Computed values

AlGaZnO₄ [Imma, orthorhombic] was studied in LAK, where its theoretical bandgap energy equals 4.21 eV.